Calculated properties

We ran r2SCAN+rVV10 on HBr adsorbate on Si(111) with a complete Si–H termination layer (adsorbed without dissociation, 0.87/nm²) and found that its total Bader charge summed over the adsorbate atoms, net of nuclear charge is -0.02 e and its VL shift upon adsorption is 0.25 eV.
We ran rev-vdW-DF2 on the cyclo[CH2CH2CH2CHCHCH] surface species on iridium (111) and found that its q_Bader(ads) is 0.01 e, its adsorption-induced work function change at a coverage of one adsorbate per 1.03 nm² is -1.22 eV and its top harmonic vibrational frequency of the adsorbed species is 2998 cm^-1.
When Ti(OiPr)4 adsorbed on amorphous Si3N4 with 4.3 NH2 and 4.3 NH per nm² (adsorbed without dissociation, 0.43/nm²) is calculated with r2SCAN+rVV10 (remark: partly dissociated, with a bond stretched by over 18%; one small patch, and a learned potential made the glass; the surface is metastable, as it has a lower form; a bond of the surface opens), the total Bader charge summed over the adsorbate atoms, net of nuclear charge is -0.13 e and the VL shift upon adsorption is -0.23 eV.
When 1,2,4-triazole adsorbed on amorphous SiO2 with 4.1 F per nm² (adsorbed without dissociation, 0.69/nm²) is calculated with r2SCAN+rVV10 (remark: one small patch, and a learned potential made the glass; the surface is metastable, as it has a lower form), the total Bader charge summed over the adsorbate atoms, net of nuclear charge is 0.07 e and the VL shift upon adsorption is -0.67 eV.
When Co(CH2CHCH2) adsorbed on the mixed cobalt/silicon-terminated (100) face of CoSi already covered with 8.5 SiCl species per square nanometer (slab area 1.17 × 10⁻¹⁴ cm² per cell) is calculated with rev-vdW-DF2 (remark: the search may have missed a lower arrangement of the layer), the q_Bader(ads) is -0.97 e, the work function change upon adsorption, ΔΦ is -0.26 eV and the top harmonic vibrational frequency of the adsorbed species is 3135 cm^-1.
When TaNBr3(ads) on nitrogen-terminated ε-TaN(10-11) is calculated with rev-vdW-DF2, the q_Bader(ads) is -0.96 e, the adsorption-induced work function change at a coverage of one adsorbate per 1.12 nm² is 0.51 eV and the top harmonic vibrational frequency of the adsorbed species is 828 cm^-1.
When SiCl* on Si-precovered Mo(110), 16.9 Si nm⁻² (slab area 1.12 × 10⁻¹⁴ cm² per cell) is calculated with rev-vdW-DF2 (remark: the surface itself rearranges), the q_Bader(ads) is -0.04 e, the work function change upon adsorption, ΔΦ is 0.18 eV and the top harmonic vibrational frequency of the adsorbed species is 506 cm^-1.
When C(ads) as an atomic adsorbate on Si-terminated TaSi2(10-12) is calculated with rev-vdW-DF2 (remark: the surface itself rearranges), the q_Bader(ads) is -1.65 e, the adsorption-induced work function change at a coverage of one adsorbate per 1.53 nm² is 0.00 eV and the top harmonic vibrational frequency of the adsorbed species is 752 cm^-1.
When ZnMe2 adsorbed on bare NiSi(010), in the setting Pnma, whose b is the shortest axis (coverage 0.89 per nm², intact) is calculated with r2SCAN+rVV10 (remark: the thin slab distorts; the surface is metastable, as it has a lower form; at best metastable, as a reacted form is lower in r2SCAN+rVV10), the total Bader charge summed over the adsorbate atoms, net of nuclear charge is -0.06 e and the adsorption-induced work function change is -0.22 eV.
We ran r2SCAN+rVV10 on HfCp2Me2 adsorbed on bare Cu2O(111) (adsorbed without dissociation, 0.81/nm²) (remark: the surface is metastable, as it has a lower form; at best metastable, as a reacted form is lower in r2SCAN+rVV10) and found that its total Bader charge summed over the adsorbate atoms, net of nuclear charge is 0.22 e and its VL shift upon adsorption is -1.73 eV.
When CCCCHO adsorbed on the Ru (10-11) facet is calculated with rev-vdW-DF2, the q_Bader(ads) is -1.14 e, the adsorption-induced work function change at a coverage of one adsorbate per 0.93 nm² is -0.36 eV and the top harmonic vibrational frequency of the adsorbed species is 2964 cm^-1.
When atomic F adsorbed on bare β-Ga2O3(010) (adsorbate surface density 0.73 × 10¹⁸ m⁻²) is calculated with r2SCAN+rVV10 (remark: the gap nearly closes, so it's sensitive to the cell and method; the surface is metastable, as it has a lower form), the total Bader charge summed over the adsorbate atoms, net of nuclear charge is -0.75 e, the VL shift upon adsorption is 0.22 eV and the modulus of the adsorbate's Hirshfeld-projected spin magnetic moment is 0.00 μ_B.